DFT results

formula & symmetry & system & method & remark & mean electron mass [electron masses] \\
\hline
SrO2 & I4/mmm & - & WC & doubtful & 0.97 \\
CaCdF4 & P4/mmm & +1.6% biaxial strain in the (100) plane & DFT-PBEsol & - & 0.50 \\
KNa2PS4 & I-42m & - & DFT (LDA) & - & 0.61 \\
HfZrS2Se2 & P3m1, trigonal & +2.4% (0001) biaxial strain, out-of-plane dimension fixed & GLLB-SC & - & 0.71 \\